Simulation summary

* Y2SiO5 (Pnma, #62): DFT (r2SCAN) maximum phonon frequency 1016 1/cm, frequency of the highest longitudinal optical (LO) mode at the Γ point 1016 1/cm, mean vibrational frequency 401 1/cm, Debye temperature from the mean phonon frequency 770 K, widest gap in the phonon density of states 44 1/cm, zero-point energy 74.6 meV per atom
* LiCs2PO4 (Cmc2_1, #36): DFT (r2SCAN) maximum phonon frequency 1065 1/cm, frequency of the highest longitudinal optical (LO) mode at the Γ point 1065 1/cm, mean vibrational frequency 377 1/cm, Debye temperature from the mean phonon frequency 723 K, widest gap in the phonon density of states 315 1/cm, zero-point energy 70.1 meV per atom
* hexagonal antiperovskite BiBa3N, T/K = 300: r2SCAN+rVV10 lattice thermal conductivity κL of an individual 100 nm crystallite along the a axis 0.71 W/mK, phonon thermal conductivity in the b direction inside one 100 nm grain 0.71 W/mK, κL ∥ c (within one 100 nm grain) 2.5 W/mK
* EuLiO2 (Pnma, #62), T/K = 300: DFT (r2SCAN) Λ_median of heat-carrying phonons 31 nm, v_median of heat-carrying phonons 2.6 km s⁻¹, median phonon scattering time for heat-carrying modes 8.8 ps
* BOS (P1), electrons: r2SCAN + SOC Seebeck coefficient at 900 K and a carrier concentration of 1e+18 cm⁻³ -755 μV/K, Seebeck coefficient at 900 K and a carrier concentration of 1e+19 cm⁻³ -558 μV/K, Seebeck coefficient at 900 K and a carrier concentration of 1e+20 cm⁻³ -360 μV/K, Seebeck coefficient at 900 K and a carrier concentration of 1e+21 cm⁻³ -155 μV/K
* beta-GeSe2 (P2_1/c, #14), hole transport: r2SCAN + SOC Seebeck coefficient at 300 K and a carrier concentration of 1e+18 cm⁻³ 591 μV/K, Seebeck coefficient at 300 K and a carrier concentration of 1e+19 cm⁻³ 393 μV/K, Seebeck coefficient at 300 K and a carrier concentration of 1e+20 cm⁻³ 202 μV/K, Seebeck coefficient at 300 K and a carrier concentration of 1e+21 cm⁻³ 44 μV/K
* BiSrBaSbO6 (R3, #146), electron carriers: r2SCAN + SOC Seebeck coefficient at 300 K and a carrier concentration of 1e+18 cm⁻³ -495 μV/K, Seebeck coefficient at 300 K and a carrier concentration of 1e+19 cm⁻³ -299 μV/K, Seebeck coefficient at 300 K and a carrier concentration of 1e+20 cm⁻³ -126 μV/K, Seebeck coefficient at 300 K and a carrier concentration of 1e+21 cm⁻³ -49 μV/K
* Ta2CrO5N (Pmn2_1, #31): r2SCAN+U and HSE06 static relative permittivity 32.8